Formula & Case & Method & Remark & Ground-state Bader charge of Ru [e] & Ru Bader charge (core-hole state, incl. hole charge) [e] & Range (max − min) of Ru 3d5/2 shifts over like atoms in the initial-state approximation [eV] \\
\hline
Ru(0001)-(1×1)-H with H in all fcc hollows & surface Ru atom (bonded to 2 H and 9 Ru, and to Hf of the adsorbate; level with the adsorbate-free surface's top heavy atom; one of 2 alike) beside reacted Hf(OEt)4 (turned into C8H21HfO4 (with H from the slab, on Ru)), coverage 0.63 per nm² & r2SCAN on r2SCAN+rVV10 geometries & other products may be lower & -0.09 & -0.38 & 0.05 \\